Calculated properties

single Mo adatom at a close-packed step on Mo(110) with Ta in every other edge site / transition-state theory on r²SCAN+rVV10 (remark: this method missed its lab check on barriers; the slab's magnetism may be an artefact; the added element's arrangement is assumed; the prefactor is assumed, and may be tenfold off) / Γ_ex per path for step descent at 25 °C 0.086 s⁻¹ / Γ_ex per path for step descent at 100 °C 42 s⁻¹ / Γ_ex per path for step descent at 250 °C 49000 s⁻¹ / Γ_ex per path for step descent at 400 °C 2.5e+06 s⁻¹
2H-MoSe2 [P63/mmc], In on Mo's site / DD-RSH-CAM (remark: this method missed its lab check on levels) / zero-phonon line for electron capture in charge state 0 0.87 eV / lattice reorganization energy λ (e⁻ capture, initial q = 0) 0.04 eV / E_em (radiative e⁻ capture, initial charge 0) 0.83 eV / PL FWHM (300 K, electron capture, initial charge 0) 0.10 eV
non-crystalline In-Zn oxide of metal composition In:Zn = 1:1, In atom (bonded to 5 O; 3.76 Å from the defect) at an O vacancy holding two H (charge +2; as one H on metal and a hydroxyl; the missing O was bonded to 4 In; nearest metals In at 2.0 Å, In at 2.1 Å, In at 2.4 Å, In at 2.6 Å and In at 3.5 Å) / HSE06 on r²SCAN geometries (remark: such values missed their lab check, which had only other elements; a learned potential made the glass) / ¹¹⁵In quadrupolar coupling constant C_Q 192 MHz
aqueous cleavage of the Hf-O bond of Hf(OH)3-OY(OH)2(H2O) (a cluster model of doped or mixed HfO2) by HF2⁻, 3 further explicit waters, etchant at 1 mol/L, a path on which the metal first binds the new group / LC-ωPBE-D3(BJ)/SMD//B3LYP-D4 (remark: this method missed its lab check; rough, as its top isn't a saddle; the metal has fewer neighbors than in many solids, so may react far more easily than its film; the metal may hold too few waters; ωB97M-V's barriers on metals are below measured ones; forms with a further bridge, which can be much lower, were left out) / ΔG‡ at 25 °C (maximum rise in G from the reactants or any prior minimum) 51.6 kJ mol⁻¹ / base-10 logarithm of the per-bond Eyring rate in s⁻¹ at 25 °C and an etchant concentration of 1 mol L⁻¹ 3.7
Si(001) with an overlayer of SiO2 (model 3), Si vacancy (charge +1; spin moment 1 μB; 4.8 Å into the Si from the interface; nearest its centre are Si at 1.9 Å, Si at 2.0 Å and Si at 2.4 Å) in a stack / PBEsol on HSE06 geometries (remark: atoms' shifts narrowly missed their lab check; one small model of the interface) / initial-state shift in the 2p binding energy of one silicon atom caused by the defect centered 3.7 Å away 0.20 eV / defect-induced initial-state Si 2p binding-energy shift for one atom 3.8 Å from the defect center (3rd highest value among 3 site types at that distance) 0.13 eV / initial-state Si 2p binding-energy shift caused by the defect (mean over 2 atoms 3.8 Å from the defect's centre, the 2nd highest in value of 3 sorts there) 0.21 eV / initial-state Si 2p binding-energy shift caused by the defect (mean over 2 atoms 3.8 Å from the defect's centre, the highest in value of 3 sorts there) 0.33 eV / defect-induced initial-state Si 2p binding-energy shift for one atom 3.9 Å from the defect center (3rd highest value among 3 site types at that distance) 0.10 eV / initial-state Si 2p core-level shift (CLS) in binding energy due to the defect for a single atom at 3.9 Å from its centre (2nd highest in value of 3 inequivalent sites there) 0.28 eV
bare Si(100), with buckled dimers (p(2×2)), Si atom (in SiH3; bonded to 3 H, and to Si of the surface) of reacted SiH3(NMe2) (split into SiH3 (on Si) and C2H6N (on Si)), coverage 0.85 per nm² / r²SCAN on r²SCAN+rVV10 geometries (remark: other products may be lower) / Bader effective charge of silicon in the ground state 2.02 e / Bader charge on Si in the core-hole state, including the charge of the hole 0.85 e / Bader electrons gained by the adsorbate upon core-hole creation (overestimates the charge transfer) 0.92
pyridine on clean Al(111), coverage 0.91 per nm², intact / rev-vdW-DF2 / shortest bond length between an N atom of the adsorbate and an Al atom of the surface 2.07 angstrom
OH-terminated amorphous HfO2 (6.7 OH nm⁻²), reaction Ru(tmm)(CO)3 → Ru(tmm)(CO)2* + CO (Ru(tmm)(CO)3 = tricarbonyl(trimethylenemethane)ruthenium) at a full inhibitor layer of butylphosphonic acid (bound by BuPO3H2 + OH* → PC4H10O3* + H2O; 3.3 per nm²), 1.19 nm² cell, gas at 10 Pa / transition-state theory on r²SCAN+rVV10 (remark: not checked against measurements; a higher saddle may lie on the way; an unconfirmed saddle; an upper limit; one patch of a glass that a learned potential made; with estimated vibrations) / log10 of the attempt frequency for reaction from the adsorbed state in s⁻¹ at 250 °C 13.2 / log10 of the rate constant from the adsorbed state in s⁻¹ at 250 °C -18.4
clean copper (111) surface, reaction HfI4 → HfI3* + I* at a full inhibitor layer of butanethiol (bound by BuSH → C4H9S* + ½ H2; 6.1 per nm²), less one molecule per cell,, 1.48 nm² cell / optB88-vdW//r²SCAN+rVV10 (remark: not checked against measurements; includes a rearrangement of the surface; the inhibitors move aside, over an unknown barrier; the top may be a constrained point on the way into the layer) / transition-state energy relative to the separated reactants 0.42 eV / ΔE‡ shift of the TS level by the inhibitor (inhibited − uninhibited, best site on each) 2.39 eV
gas-phase reaction VO(OiPr)3 → VO(OH)(OiPr)2 + propene / PBE0-D3(BJ) / magnitude of the imaginary vibrational frequency at the first-order saddle point 1332 cm-1 / r‡(C···H), breaking 1.246 angstrom / r‡(O···C), breaking 2.214 angstrom / d_TS(O-H), forming bond 1.451 angstrom
Cu substituting for one Al atom in the first atomic layer of Al-terminated γ-TiAl(110), indices of the four-atom cell / RPBE on rescaled rev-vdW-DF2 geometries (remark: the same calculation in rev-vdW-DF2 missed its lab check on pure metals) / E_sub (Cu replacing Al, solid Cu and Al as references) 0.50 eV / ΔE_seg (this site minus the equivalent site at 5.5 Å depth) -0.18 eV
a-InGaZnO4 at a low density of 5.53 g/cm³, Zn atom (bonded to 4 O; 2.82 Å from the defect) at interstitial H (charge +1; as a hydroxyl; nearest metals In at 2.6 Å, In at 2.7 Å, Zn at 2.8 Å, Zn at 3.0 Å and In at 3.1 Å) / DFT-r2SCAN (remark: such values missed their lab check; a learned potential made the glass) / ⁶⁷Zn C_Q 20.1 MHz / quadrupolar asymmetry parameter η_Q 0.18
the reaction CH2CHCH2O* → CHCHCH2O* + H* on Co(0001) / harmonic transition-state theory on r²SCAN+rVV10//rev-vdW-DF2 (remark: the same calculation in rev-vdW-DF2 missed its lab check on barriers) / log10 of the forward rate coefficient in s⁻¹ at 200 °C 5.6 / log10 of the forward rate coefficient in s⁻¹ at 300 °C 6.9 / log10 of the forward rate coefficient in s⁻¹ at 400 °C 7.9 / 300 °C reverse rate constant per site at unit coverages, log10(k/s⁻¹) 8.1
alpha-Al2O3 [R-3c], Si on Al's site next to a vacancy of O, charge -2, spin 1/2, about C1 symmetry, nucleus: Al with 5 O at 1.88 to 2.06 Å, 2.29 Å from the atom with the most spin / PBEsol on HSE06 geometries (remark: the isotropic part lacks core polarization) / ²⁷Al Fermi contact coupling A_iso 29.8 MHz / ²⁷Al dipolar hyperfine coupling b (A_∥ = a_iso + 2b) 3.59 MHz
CuCl(110), vacancy left by removing a top Cu atom (originally bonded to 3 Cl) and 1 Cl, 1.60 nm² cell / r²SCAN+rVV10 (remark: not checked against measurements; the whole slab distorted, so it may not be the real surface) / change in energy once the other metal atoms can change sites -0.25 eV
bare NiSi(010), in the setting Pnma, whose b is the shortest axis, surface Ni atom (bonded to 4 Si, and to Mo of the adsorbate; 0.1 Å above the adsorbate-free surface's top heavy atom) beside reacted Mo(CO)6 (split into C5MoO5 (on Ni and Si) and CO (on Ni)), coverage 0.89 per nm² / RPBE ΔSCF on r²SCAN+rVV10 geometries (remark: its lab check passed, but had no case like this; the thin slab distorts; the surface is metastable, as it has a lower form; its calibration, in a metal, may not carry over; other products may be lower) / BE(Ni 2p3/2) relative to the Fermi edge with single-line experimental calibration 852.90 eV